DFT results

1. Cs2SeS (P21/c): r²SCAN+rVV10 total magnetic moment per atom 0.00 Bohr magnetons per atom
2. ScHfTaO6 (Pbcn): hybrid DFT (HSE06) total magnetic moment per atom 0.00 Bohr magnetons per atom
3. Th5Ni2Sb4Te4 (I-4): r²SCAN+rVV10 total magnetic moment per atom 0.00 Bohr magnetons per atom
4. BiSn5Se6 (P21/m): rev-vdW-DF2 total magnetic moment per atom 0.00 Bohr magnetons per atom
5. Be2AsBr (I-42d, no. 122): DFT (r2SCAN) total magnetic moment per atom 0.00 Bohr magnetons per atom
6. Co32Si15B (Cm): DFT (r2SCAN) total magnetic moment per atom 0.54 Bohr magnetons per atom
7. Sc16Hf15WN32 (R-3m, no. 166): DFT (r2SCAN) total magnetic moment per atom 0.00 Bohr magnetons per atom
8. ordered CsIn0.5Ga0.5Te0.5S1.5 (C2/c, no. 15): r²SCAN+rVV10 total magnetic moment per atom 0.00 Bohr magnetons per atom